crystal & system & method & remark & FWHM at 0 K of the luminescence from hole capture by a centre of charge 0 [eV] \\
\hline
monoclinic HfO$_{2}$ & arsenic dopant on a hafnium site (As$_\text{Hf}$), spin-polarized, total moment 0 μB at charge state +1 and 1 μB at charge state 0 & DD-r²SCAN & one charge is never the lowest (negative U); the host also self-traps holes; such values missed their lab check & 0.49 \\